Calculated properties

We ran DFT-r2SCAN on Ga2Mn3VC2 (space group P3m1) (remark: without LO-TO splitting) and found that its highest optical phonon frequency at Γ is 636 cm⁻¹.

We ran PET-OMAD-S (machine-learned potential) on Ta2CuAl5 (space group P4/mmm) (remark: without LO-TO splitting) and found that its highest optical phonon frequency at Γ is 346 cm⁻¹.

We ran rev-vdW-DF2 on SrGe2Br6 (space group C2/m) (remark: doubtful: it includes the strain energy of another functional's geometry) and found that its ΔEf is -1.33 eV per atom.

We ran DFT-PBEsol on PdRb2F2I2 (space group Pmm2) and found that its average volume per atom is 30.4 A^3/atom.

When Cd2MgS3 (space group P-3m1) is calculated with DFT-HSE06, the calculated band gap Eg is 1.91 eV.

We ran DFT-PBEsol on NiCoBaAs2 (space group I-4m2) (remark: without LO-TO splitting) and found that its highest optical phonon frequency at Γ is 266 cm⁻¹.

We ran DFT-HSE06 on TaGe2 (space group P6_222) ([0001], [1-100] shear strain component = +2.25%) and found that its calculated band gap Eg is 0.00 eV. Measurements on unstrained TaGe2 (C40, P6222) find a band gap of 0 eV (a metal, no gap).

When ordered Mg0.6Zn0.4Te (space group I-4m2) is calculated with DFT-r2SCAN, the minimum optical phonon frequency ω_min at the Γ point (imaginary modes negative) is 35.32 cm⁻¹.

When Pb4Hg2Se2TeS3 (space group C2) (on the lattice of Cd4Hg2Se2TeS3) is calculated with SCAN+rVV10, the electronic density of states near the Fermi level (within about 0.4 eV) is 0.242 states/eV per atom.

When Al (space group Fm-3m) is calculated with DFT (LDA), the electronic density of states near the Fermi level (within about 0.2 eV) is 0.377 states/eV per atom and the avg. Fermi velocity vF is 14.97 10⁵ m/s.

We ran r2SCAN+SOC on AuLu2Hf (space group P4/mmm) and found that its average volume per atom is 23.2 A^3/atom.

When MoOBr2I2 (space group C2/m) ((001) plane strained biaxially by +1.5%, remaining dimensions unchanged) is calculated with rVV10, the electronic density of states near the Fermi level (within about 0.2 eV) is 0.318 states/eV per atom, the strain-induced change in total energy is 5.082 meV atom⁻¹ and the average in-plane stress (σxx + σyy)/2 (tensile > 0) is 1.872 GPa.

We ran PET-OMAD-S (machine-learned potential) on Hg2Cd2SeTe3 (space group R3m) and found that its elastic stiffness coefficient c44 is 10.95 GPa, its Voigt-Reuss-Hill Poisson ratio ν_VRH is 0.364, its longitudinal wave velocity of the polycrystalline aggregate is 2.925 km/s, its polycrystalline shear wave velocity is 1.352 km/s and its Debye temperature from elastic constants is 141.4 K.

We ran DD-r2SCANH on vaterite CaCO3 (Ama2 model) and found that its calculated band gap Eg is 8.81 eV.

We ran DFT (LDA) on In2LiAuO4 (space group P-6m2) (at 4 GPa) and found that its electronic density of states near the Fermi level (within about 0.2 eV) is 0.112 states/eV per atom.

When Sn3AgSr (space group I4mm) is calculated with MACE-MPA-0 (machine-learned potential) (remark: without LO-TO splitting), the highest optical phonon frequency at Γ is 159 cm⁻¹.

When GaCo2Y3 (space group P4/mmm) ((001) plane strained biaxially by -0.75%) is calculated with DFT-r2SCAN, the cell length a is 3.425 Å, the cell parameter along the c axis is 10.55 Å, the crystallographic density Dx is 6.097 g/cm^3, the average nearest-neighbor distance ⟨dNN⟩ is 2.951 Å, the distance from yttrium to the closest atom in its first coordination shell is 2.908 Å and the longest center-to-vertex distance in the Y coordination polyhedron is 3.425 Å.

When Cu4Mg2SiGeS8 (space group Pm) is calculated with DFT-PBEsol, the incompressibility is 80 GPa.

We ran PET-MAD-S 1.6 (machine-learned potential) on BaGeSb (space group P-6m2) and found that its elastic stiffness coefficient c44 is 19.34 GPa, its Voigt-Reuss-Hill Poisson ratio ν_VRH is 0.348, its longitudinal wave velocity of the polycrystalline aggregate is 3.179 km/s, its polycrystalline shear wave velocity is 1.536 km/s and its Debye temperature from elastic constants is 160.6 K.

We ran BEEF-vdW on BaScHg2Al2 (space group P-3m1) and found that its average volume per atom is 25.9 A^3/atom.

We ran DFT-HSE06 on ordered In0.5Al0.5O (space group P6_3/mmc) (remark: doubtful: it includes the strain energy of another functional's geometry) and found that its ΔEf is -2.26 eV per atom.

When La2Mg (space group P4/mmm) is calculated with r2SCAN+D3(BJ), the ΔEf is -0.07 eV per atom.

We ran PBEsol+DMFT on 2H-VSe2 (space group P63/mmc) and found that its largest local d moment surviving at long times in the paramagnet is 0.588 μ_B, its largest equal-time local magnetic moment of any d shell is 1.871 μ_B and its effective mass enhancement is 1.621.

We ran SevenNet-0 (machine-learned potential) on CsCd2GaSe4 (space group I-42m) and found that its incompressibility is 32 GPa.